Crystal & Space group & Case & experimental value & Functional & Remark & Result \\
\hline
NbAg3Se4 & P-43m & - & - & PBEsol & - & bulk modulus 26 GPa \\
Pd3ZrSi2 & P6/mmm & - & - & r2SCAN & - & electronic DOS in a window of about ±0.2 eV centered on the Fermi energy 0.966 states/eV per atom; Hill-averaged shear modulus GH 48.03 GPa; Young's modulus (Voigt–Reuss–Hill average) 131.8 GPa; C11 203.9 GPa; C12 129.2 GPa; C13 155.2 GPa \\
Sr3ZnGe3Si2 & P-62m & - & - & PBEsol & - & electronic DOS in a window of about ±0.2 eV centered on the Fermi energy 0.376 states/eV per atom; Hill-averaged shear modulus GH 23.38 GPa; Young's modulus (Voigt–Reuss–Hill average) 60.03 GPa; C11 76.69 GPa; C12 34.75 GPa; C13 29.19 GPa \\
ZnSbTe & Pmn21 & - & - & N12 & - & E_form 0.0 eV per atom \\
Cu2GeSSe2 & Cmc21 & +2.4% biaxial strain in the (010) plane & - & r2SCAN & - & longest Se bond length in the first coordination shell 2.467 angstrom; out-of-plane strain ε⊥ for the (010) orientation -1.734 % \\
Ga5BN6 & P3m1 & - & - & GFN1-xTB (tight binding) & without LO-TO splitting & highest Γ-point phonon frequency 984 cm⁻¹ \\
AlLa2 & P4/mmm & - & - & HSE06 & - & bulk modulus 36 GPa \\
Mo4N3 & I4/mmm & - & - & AM05 & - & electronic DOS in a window of about ±0.2 eV centered on the Fermi energy 0.879 states/eV per atom \\
Pb2Ni2BaO7 & I4/mmm & - & - & MS0 & not the ground state; doubtful: it includes the strain energy of another functional's geometry & E_form -1.2 eV per atom \\
BiTiTe2 & P-6m2 & - & - & PBEsol & - & bulk modulus 55 GPa \\
CoTa2 & I4/mcm & under biaxial strain of +1% in the (110) plane & unstrained CoTa2 (C16, I4/mcm): band gap 0 eV (a metal, no gap) & vdW-DF-cx & - & computed band gap Eg 0.0 eV \\
GaB3N4 & Cm & - & - & r2SCAN & - & avg. distance from Ga to its 4 NNs 1.832 angstrom; avg. distance from B to its 4 NNs 1.629 angstrom \\